DFT results

formula & space group & case & functional & remark & principal ⁷³Ge hyperfine value (smallest in size) [MHz] & principal ⁷³Ge hyperfine value (middle in size) [MHz] & principal ⁷³Ge hyperfine value (largest in size) [MHz] \\
\hline
zinc-blende Si$_{0.5}$Ge$_{0.5}$ & F$\bar{4}$3m & B$_{\mathrm{i}}$, an ordered alloy, charge 0, spin 1/2, about Cs symmetry, nucleus: Ge with 1 B at 1.98 Å and 2 Si at 2.32 Å, with the most spin & hybrid DFT (HSE06) & this charge is never the stable one; the isotropic part lacks core polarization & -47.2 & -48.1 & -114 \\